Simulation summary

## GaIn3O8Sr2 (space group #166)
r2SCAN+D3(BJ)-ATM results
volume: 14.4 A^3/atom

## AlGa2In4P7 (space group #160), V_In⁰ center (site 4 of 4), 42-site supercell
DFT-PBEsol results
remark: doubtful
total spin magnetic moment of the cell: 0.984 Bohr magnetons